Ni-doped m-ZrO$_{2}$ (P21/c), 6.25 cat% Ni, with 3.12% compensating O vacancies, zero external stress, random alloy modelled by one Zr$_{30}$Ni$_{2}$O$_{62}$ SQS; r²SCAN+rVV10; average Bader charge per Ni atom 1.31 e; average Bader charge per Zr atom 2.68 e; average Bader charge per O atom -1.34 e
nickel-doped ZrO$_{2}$ in the polar Pca2_1 phase, Ni on 3.12% of cation sites with compensating V_O on 1.56% of O sites, zero external stress, random alloy modelled by one Zr$_{31}$NiO$_{63}$ SQS; r²SCAN+rVV10; average Bader charge per Ni atom 1.28 e; average Bader charge per Zr atom 2.69 e; average Bader charge per O atom -1.34 e
tetragonal (P42/nmc) Hf0.5Zr0.5O2 with Ni on 6.25% of the cation sites and compensating vacancies on 3.12% of the O sites, stress-free, one quasi-random Hf15Zr15Ni2O62 cell; r²SCAN+rVV10; average Bader charge per Ni atom 1.31 e; average Bader charge per Hf atom 2.73 e; average Bader charge per Zr atom 2.69 e; average Bader charge per O atom -1.35 e
Ni-doped m-HfO$_{2}$ (P21/c), 9.38 cat% Ni, with 4.69% compensating O vacancies, zero external stress, random alloy modelled by one Hf$_{29}$Ni$_{3}$O$_{61}$ SQS; r²SCAN+rVV10 (remark: an electronic state is unsure); average Bader charge per Ni atom 1.31 e; average Bader charge per Hf atom 2.71 e; average Bader charge per O atom -1.35 e